Simulation summary

According to r²SCAN, tetragonal Zn2RaP2 (I4/mmm) has an energy above the convex hull of 0.0 meV/atom, an atomisation energy per atom of 3.01 eV atom⁻¹, a theoretical density of 6.28 g cm⁻³ and a formation energy per atom including spin-orbit coupling of -0.772 eV atom⁻¹. At the r²SCAN level, trigonal Ag6SbO6 (P-31c) shows an Ag-4d N(E_F) per eV per Ag atom of 0.33, a Sb-5s N(E_F) per eV per Sb atom of 0.006, a Sb-5p N(E_F) per eV per Sb atom of 0.028 and an O-2p N(E_F) per eV per O atom of 0.37. According to r2SCAN with spin–orbit coupling, cubic Cu4MnSc (F-43m) has an orbital moment of Mn for a-axis magnetisation of 0.003 μ_B and an orbital moment of Cu for a-axis magnetisation of 0.005 μ_B. According to r²SCAN, orthorhombic SnNiGd (Pnma) has an unsigned quadrupole coupling constant (QCC) of Ni of 8.97 MHz, a maximum nickel nuclear quadrupole resonance (NQR) frequency of 5.08 MHz, a Sn-site V_zz of 9.52 ×10²¹ V/m² and a quadrupole asymmetry parameter for tin of 0.03.